- amorphous InGaZnO4, Ga atom (neighbours O at 1.83, 1.84 and 1.86 Å; H at 1.59 Å; nearest metal Zn at 2.91 Å; 1.59 Å from the defect) at an O vacancy holding one H (charge -1; as H on metal; the missing O was bonded to 1 In, 1 Ga and 1 Zn; nearest metals Ga at 1.8 Å, Zn at 2.1 Å, In at 2.6 Å, Zn at 2.7 Å and Zn at 3.3 Å): r²SCAN (remark: such values missed their lab check; a learned potential made the glass; it may ionize in a larger cell; metals trap two of the electrons, and in HSE06 such forms are almost never as stable as charge +1; includes a lasting rearrangement of the glass) C_Q(⁷¹Ga) -12.2 MHz, quadrupolar asymmetry parameter ηQ 0.73